We ran optB88-vdW on Al₂Sn₂Si₂O₁₁ [#2] (remark: doubtful: it includes the strain energy of another functional's geometry) and found that its enthalpy of mixing ΔH_mix from the P1̄ end members Al₂Si₄O₁₁ and Al₂Sn₄O₁₁ is 120.7 meV per atom.